r²SCAN gives tetragonal Cu4In2GaAlS8 in P-4 an atomic volume of 19.8 Å3/atom. r²SCAN predicts that cubic Fe4N3 in P-43m has a formation energy per atom of 0.07 eV per atom. r2SCAN+rVV10 gives the (102) surface plane of orthorhombic BaMgS2 in Pnma an E_vac − E_VBM of 4.17 eV. r2SCAN+U gives orthorhombic CuGaVO5 in Pnma a largest altermagnetic band splitting of 0.10 eV, an average AM spin splitting of 0.009 eV and an E(lowest non-altermagnetic order) − E(lowest altermagnetic order) of 0.6 meV per magnetic atom. r²SCAN predicts that tetragonal YMn2Cm2O4NBr2 in P-4m2 has an atomic volume of 17.7 Å3/atom. r²SCAN gives rhombohedral MgSc2ZrO6 in R3 a formation energy per atom of -3.60 eV per atom. r2SCAN+rVV10 predicts that the (111) surface of AuAs3 in I-42d has a specific surface energy of 0.47 J m-2. GGA-PBEsol predicts that tetragonal TiCrIr2 in I4/mmm has an atomic volume of 13.9 Å3/atom. r²SCAN predicts that Al2WO6 in Pbcn has a formation energy per atom of -2.84 eV per atom. r²SCAN gives hexagonal WReN2 in P63/mmc a density of 15.86 g/cm³, an energy above the lowest-energy combination of other phases of 190 meV/atom, a cohesive energy of 6.47 eV per atom and a DOS at EF of 0.33 per eV per atom. r²SCAN predicts that Cu2Cd2O5 in R-3m (remark: the magnetic order is undecided) has a largest atom-resolved magnetic moment of 0.15 μ_B, a Js of 0.06 T, an abs((N_↑ − N_↓)/(N_↑ + N_↓)) at EF of 8 % and a magnetic energy difference ΔE = E_other − EFM (lowest-energy other order) of 1 meV per magnetic atom. r²SCAN gives V9GaSn2 in P-3c1 a formation energy per atom of -0.18 eV per atom.